Computed values

## MnP-type FeP
DFT (PBE) results
remark: doubtful
DOS near EF (about ±0.2 eV): 0.227 states/eV per atom